Computed values

Crystal & Case & Functional & Remark & Result \\
\hline
gaseous ZrCp(OH)2 & name: (cyclopentadienyl)dihydroxozirconium & ωB97M-V//ωB97X-D3(BJ) & not checked against measurements & vertical ionization energy 5.97 eV; adiabatic ionization energy 5.91 eV \\
gaseous Mo(CO)2(PF3) & name: dicarbonyl(trifluorophosphine)molybdenum & ωB97M-V//ωB97X-D3(BJ) & not checked against measurements & vertical ionization energy 8.22 eV; adiabatic ionization energy 7.79 eV; vertical electron affinity 1.17 eV; adiabatic electron affinity 1.27 eV; anion vertical detachment energy 1.35 eV \\
gaseous SnCl3(NC4H8) & name: trichloro(pyrrolidino)tin & B2GP-PLYP-D3(BJ)//ωB97X-D3(BJ) & not checked against measurements & vertical ionization energy 8.94 eV; vertical electron affinity 0.59 eV; adiabatic electron affinity 1.99 eV; anion vertical detachment energy 3.32 eV \\
gaseous MnMe(CO)3 & name: tricarbonyl(methyl)manganese & PBE0-D3(BJ)//ωB97X-D3(BJ) & not checked against measurements; a ground state's spin is unsure & vertical ionization energy 8.39 eV; adiabatic ionization energy 6.78 eV \\
gaseous Mo(CO)4(PH3) & name: tetracarbonyl(phosphine)molybdenum & ωB97M-V//ωB97X-D3(BJ) & not checked against measurements & vertical ionization energy 7.69 eV; vertical electron affinity 1.25 eV; adiabatic electron affinity 1.42 eV; anion vertical detachment energy 1.74 eV \\
gaseous POBr2 & name: dibromooxophosphorus & B2GP-PLYP-D3(BJ)//ωB97X-D3(BJ) & not checked against measurements & vertical ionization energy 9.59 eV; adiabatic ionization energy 8.60 eV; vertical electron affinity 2.81 eV; adiabatic electron affinity 3.74 eV; anion vertical detachment energy 4.32 eV \\
gaseous Al(iBu)2 & name: diisobutylaluminium & ωB97M-V//ωB97X-D3(BJ) & not checked against measurements & vertical ionization energy 6.47 eV; vertical electron affinity 0.67 eV; adiabatic electron affinity 1.13 eV; anion vertical detachment energy 1.36 eV \\
gaseous Ta(OH) & name: hydroxotantalum & PBE0-D3(BJ)//ωB97X-D3(BJ) & not checked against measurements & vertical ionization energy 6.71 eV; vertical electron affinity 0.44 eV; adiabatic electron affinity 0.59 eV; anion vertical detachment energy 0.59 eV \\
gaseous GeMeBr & name: bromo(methyl)germanium & PBE0-D3(BJ)//ωB97X-D3(BJ) & not checked against measurements & vertical ionization energy 8.86 eV; adiabatic ionization energy 8.54 eV; vertical electron affinity 0.97 eV; adiabatic electron affinity 1.15 eV; anion vertical detachment energy 1.28 eV \\
gaseous SbOF & name: fluorooxoantimony & CCSD(T)//ωB97X-D3(BJ) & not checked against measurements & vertical ionization energy 10.90 eV; adiabatic ionization energy 10.48 eV; vertical electron affinity 1.36 eV; adiabatic electron affinity 1.57 eV; anion vertical detachment energy 1.62 eV \\
gaseous Al(OiPr)2 & name: diisopropoxoaluminium & CCSD(T)//ωB97X-D3(BJ) & not checked against measurements & vertical ionization energy 7.79 eV; adiabatic ionization energy (the cation is rearranged) 6.52 eV; vertical electron affinity 1.11 eV; adiabatic electron affinity 1.63 eV; anion vertical detachment energy 2.02 eV \\
gaseous CoOBr2 & name: dibromooxocobalt & CCSD(T)//ωB97X-D3(BJ) & not checked against measurements & vertical ionization energy 10.93 eV; vertical electron affinity 3.83 eV; adiabatic electron affinity 4.49 eV \\
gaseous BaI2 & name: barium diiodide & PBE0-D3(BJ)//ωB97X-D3(BJ) & not checked against measurements & vertical ionization energy 8.30 eV; adiabatic ionization energy (the cation is rearranged) 7.71 eV; adiabatic electron affinity 1.20 eV \\
gaseous MoCpH & name: (cyclopentadienyl)hydridomolybdenum & ωB97M-V//ωB97X-D3(BJ) & not checked against measurements; a ground state's spin is unsure & vertical ionization energy 6.61 eV; adiabatic ionization energy 6.33 eV; vertical electron affinity 0.54 eV; adiabatic electron affinity 0.84 eV \\
gaseous BH2(NMe2) & name: (dimethylamino)borane & CCSD(T)//ωB97X-D3(BJ) & - & vertical ionization energy 9.75 eV \\
gaseous SiH(OMe) & name: hydrido(methoxo)silicon & CCSD(T)//ωB97X-D3(BJ) & not checked against measurements & vertical ionization energy 9.02 eV; adiabatic ionization energy 8.47 eV; vertical electron affinity 0.16 eV; adiabatic electron affinity 0.36 eV; anion vertical detachment energy 0.50 eV \\